1. tetragonal (P42/nmc) HfO2 with Sn on 3.12% of the cation sites, stress-free, one quasi-random Hf31SnO64 cell: r2SCAN+rVV10 volume per cation site 33.02 Å³
2. wurtzite AlN with oxygen substituted on 6.25% of anion sites and a compensating cation-vacancy concentration of 2.08% of cation sites, (0001) film under +1% biaxial epitaxial strain, Al₄₇N₄₅O₃ cell: r2SCAN+rVV10 volume per cation site 20.99 Å³, c/a ratio 1.573, mean internal parameter u 0.3854, mean in-plane stress (positive if tensile) 4.4 GPa
3. wurtzite AlN with 4.17% Mg and 4.17% Zr on the cation sublattice, 0 GPa, one Al₄₄Mg₂Zr₂N₄₈ quasirandom supercell, lowest of the unconstrained ferroelectric switching paths found, 48 formula units: r2SCAN+rVV10 volume per cation site (at the transition state) 21.70 Å³, c/a ratio (at the transition state) 1.608, theoretical band gap (at the transition state) 3.8 eV
4. ytterbium-doped tetragonal ZrO₂ (space group P42/nmc) with Yb on 6.25% of its cation sites and compensating vacancies on 1.56% of its O sites, zero pressure, one Zr₃₀Yb₂O₆₃ SQS: r2SCAN+rVV10 volume per cation site 33.61 Å³
5. Gd-doped wurtzite GaN with Gd on 16.7% of cation sites, (0001) film, εxx = εyy = -1%, single SQS cell (Ga₄₀Gd₈N₄₈), lowest unconstrained switching pathway found, 48 f.u. switched: r2SCAN+rVV10 (remark: 4f levels left out) volume per cation site (at the transition state) 24.73 Å³, c/a ratio (at the transition state) 1.652, theoretical band gap (at the transition state) 2.0 eV
6. HfO₂:Lu (Pca2₁, 6.25% cation-site substitution, 1.56% of O sites vacant for charge balance), zero pressure, one Hf₃₀Lu₂O₆₃ SQS: r2SCAN+rVV10 volume per cation site 33.37 Å³, mean polar displacement of the anions from their fluorite sites 0.273 Å
7. ZrO₂:Sr (Pca2₁, 3.12% cation-site substitution, 1.56% of O sites vacant for charge balance), (111) film, εxx = εyy = +2%, single SQS cell (Zr₃₁SrO₆₃), lowest unconstrained switching pathway found, 32 f.u. switched: r2SCAN+rVV10 volume per cation site (at the transition state) 34.67 Å³, theoretical band gap (at the transition state) 4.2 eV
8. polar orthorhombic HfO₂ (space group Pca2₁), (111) thin film, 0% biaxial misfit strain, collective polarization reversal with O²⁻ moving across the cation layers, via space group Pbcm: r2SCAN+rVV10 volume per cation site (at the transition state) 32.48 Å³, theoretical band gap (at the transition state) 4.9 eV
9. Sc-substituted GaN in the layered hexagonal phase, kept flat, with Sc at 25% cation-site occupancy, epitaxial constraint: wurtzite-phase (0001), biaxial strain -3%, single quasirandom configuration, Ga₃₆Sc₁₂N₄₈: r2SCAN+rVV10 volume per cation site 23.88 Å³, c/a ratio 1.733, mean in-plane stress (positive if tensile) -24.4 GPa
10. HfO₂:Sr (Pca2₁, 3.12% cation-site substitution, 1.56% of O sites vacant for charge balance), εxx = εyy = -1% referred to the polar phase's (111) plane, this phase's own lowest-energy orientation, one SQS realization, Hf₃₁SrO₆₃: r2SCAN+rVV10 volume per cation site 32.97 Å³, mean in-plane stress (positive if tensile) -4.0 GPa
11. gallium-doped tetragonal ZrO₂ (space group P42/nmc) with Ga on 6.25% of its cation sites and compensating vacancies on 1.56% of its O sites, εxx = εyy = 0% referred to the polar phase's (111) plane, this phase's own lowest-energy orientation, one SQS realization, Zr₃₀Ga₂O₆₃: r2SCAN+rVV10 volume per cation site 33.51 Å³, mean in-plane stress (positive if tensile) 1.1 GPa
12. (Al, V)-codoped t-ZrO₂ (P42/nmc) with dopants on 9.38% and 9.38% of cation sites, respectively, zero pressure, one Zr₂₆Al₃V₃O₆₄ SQS: r2SCAN+rVV10 (remark: the tetragonal cell is distorted, and is tetragonal only on average) volume per cation site 33.13 Å³
13. wurtzite GaN with 16.7% Ca and 16.7% Zr on the cation sublattice, fully relaxed, one Ga₃₂Ca₈Zr₈N₄₈ SQS, uniform switching through the layered hexagonal (P6_3/mmc) structure: r2SCAN+rVV10 volume per cation site (at the transition state) 24.88 Å³, c/a ratio (at the transition state) 1.341, theoretical band gap (at the transition state) 1.5 eV
14. wurtzite ZnO with Be on 25% of the cation sites, (0001) film at -1% biaxial strain, one quasi-random Zn36Be12O48 cell: r2SCAN+rVV10 volume per cation site 20.33 Å³, c/a ratio 1.642, mean internal parameter u 0.3759, mean in-plane stress (positive if tensile) -2.8 GPa
15. layered hexagonal (held flat) AlN with Zn on 8.33% of the cation sites and Si on 8.33% of the cation sites, clamped to the wurtzite phase's (0001) plane at +2% biaxial strain, one quasi-random Al40Zn4Si4N48 cell: r2SCAN+rVV10 volume per cation site 18.83 Å³, c/a ratio 1.375, mean in-plane stress (positive if tensile) -19.3 GPa
16. cubic zinc-blende AlN with 12.5% of the cations substituted by B, zero pressure, one Al₄₂B₆N₄₈ SQS: r2SCAN+rVV10 volume per cation site 19.55 Å³
17. polar orthorhombic (Pca21) ZrO2 with Ba on 3.12% of the cation sites and compensating vacancies on 1.56% of the O sites, (001) film at +3% biaxial strain, one quasi-random Zr31BaO63 cell: r2SCAN+rVV10 volume per cation site 35.73 Å³, mean polar displacement of the anions from their fluorite sites 0.237 Å, mean in-plane stress (positive if tensile) 9.9 GPa
18. polar o-ZrO₂ co-doped on the cation sublattice with Y (6.25%) and Nb (6.25%), film orientation (001), +2% biaxial strain, Zr₂₈Y₂Nb₂O₆₄ simulation cell, one quasi-random structure: r2SCAN+rVV10 volume per cation site 35.03 Å³, mean polar displacement of the anions from their fluorite sites 0.255 Å, mean in-plane stress (positive if tensile) 7.5 GPa
19. zinc blende AlN with Mg on 16.7% of the cation sites and Ta on 8.33% of the cation sites, stress-free, one quasi-random Al36Mg8Ta4N48 cell: r2SCAN+rVV10 volume per cation site 22.17 Å³
20. HfO₂:Cd (Pca2₁, 6.25% cation-site substitution, 3.12% of O sites vacant for charge balance), fully relaxed, one Hf₃₀Cd₂O₆₂ SQS, uniform switching through the tetragonal P4_2/nmc structure: r2SCAN+rVV10 (remark: the tetragonal structure is distorted) volume per cation site (at the transition state) 33.51 Å³, theoretical band gap (at the transition state) 4.0 eV
21. In-doped wurtzite GaN with In on 33.3% of cation sites, fully relaxed, one Ga₃₂In₁₆N₄₈ SQS, uniform switching through the layered hexagonal (P6_3/mmc) structure: r2SCAN+rVV10 volume per cation site (at the transition state) 24.70 Å³, c/a ratio (at the transition state) 1.404, theoretical band gap (at the transition state) 1.2 eV
22. La-doped wurtzite AlN with La on 16.7% of cation sites, biaxially strained (+1%) (0001) film, single Al₄₀La₈N₄₈ SQS, coherent polarization reversal through the layered hexagonal phase: r2SCAN+rVV10 volume per cation site (at the transition state) 23.30 Å³, c/a ratio (at the transition state) 1.528, theoretical band gap (at the transition state) 2.4 eV
23. Ti-doped Pbcn HfO₂ (6.25 cat.% Ti), εxx = εyy = +2% referred to the polar phase's (111) plane, this phase's own lowest-energy orientation, one SQS realization, Hf₃₀Ti₂O₆₄: r2SCAN+rVV10 volume per cation site 35.37 Å³, mean in-plane stress (positive if tensile) 0.8 GPa
24. Ge-doped polar orthorhombic ZrO₂ (Pca2₁) with Ge on 6.25% of cation sites, biaxially strained (-1%) (111) film, single Zr₃₀Ge₂O₆₄ SQS, coherent polarization reversal, O-crossing path through Pbcm (cation planes traversed): r2SCAN+rVV10 volume per cation site (at the transition state) 32.70 Å³, theoretical band gap (at the transition state) 4.1 eV
25. wurtzite AlN with Sc on 41.7% of the cation sites, (0001) film at +3% biaxial strain, one quasi-random Al28Sc20N48 cell: r2SCAN+rVV10 volume per cation site 23.53 Å³, c/a ratio 1.374, mean internal parameter u 0.4315, mean in-plane stress (positive if tensile) 4.8 GPa
26. Gd-doped wurtzite AlN with Gd on 8.33% of cation sites, (0001) film, εxx = εyy = +2%, single SQS cell (Al₄₄Gd₄N₄₈), lowest unconstrained switching pathway found, 48 f.u. switched: r2SCAN+rVV10 (remark: 4f levels left out) volume per cation site (at the transition state) 22.66 Å³, c/a ratio (at the transition state) 1.550, theoretical band gap (at the transition state) 3.6 eV
27. monoclinic (P21/c) ZrO2 with Gd on 6.25% of the cation sites and compensating vacancies on 1.56% of the O sites, clamped to the polar phase's (001) plane at -3% biaxial strain, in its own lowest orientation, one quasi-random Zr30Gd2O63 cell: r2SCAN+rVV10 (remark: the monoclinic phase is strongly distorted) volume per cation site 34.27 Å³, mean in-plane stress (positive if tensile) -12.5 GPa
28. Sr-doped wurtzite ZnO with Sr on 25% of cation sites, fully relaxed, one Zn₃₆Sr₁₂O₄₈ SQS, uniform switching through the layered hexagonal (P6_3/mmc) structure: r2SCAN+rVV10 volume per cation site (at the transition state) 26.30 Å³, c/a ratio (at the transition state) 1.335, theoretical band gap (at the transition state) 1.8 eV
29. Y-doped wurtzite GaN with Y on 8.33% of cation sites, biaxially strained (-1%) (0001) film, single Ga₄₄Y₄N₄₈ SQS, coherent polarization reversal through the layered hexagonal phase: r2SCAN+rVV10 volume per cation site (at the transition state) 23.42 Å³, c/a ratio (at the transition state) 1.652, theoretical band gap (at the transition state) 2.3 eV
30. zinc blende Al0.75Sc0.25N with P on 8.33% of the anion sites, zero pressure, one Al₃₆Sc₁₂P₄N₄₄ SQS: r2SCAN+rVV10 volume per cation site 23.90 Å³
31. Hf₀.₅Zr₀.₅O₂:Cd (Pca2₁, 3.12% cation-site substitution, 1.56% of O sites vacant for charge balance), zero pressure, one Zr₁₆Hf₁₅CdO₆₃ SQS: r2SCAN+rVV10 volume per cation site 33.63 Å³, mean polar displacement of the anions from their fluorite sites 0.279 Å
32. wurtzite AlN with Y on 8.33% of the cation sites, (0001) film at -3% biaxial strain, one quasi-random Al44Y4N48 cell: r2SCAN+rVV10 volume per cation site 20.93 Å³, c/a ratio 1.668, mean internal parameter u 0.3749, mean in-plane stress (positive if tensile) -13.8 GPa